Computed values

BaCd4GeSi2 (space group #123) / BEEF-vdW / formation enthalpy -0.11 eV per atom
TiSnTaS6 (space group #146) / r2SCAN+D3(BJ) / length of lattice vector a 6.189 Å / lattice parameter c 17.25 Å / ρ_calc 4.699 g/cc / ⟨dNN⟩ 2.428 Å / shortest S nearest-neighbour distance 2.408 Å / distance from S to its farthest first-shell neighbor 2.604 Å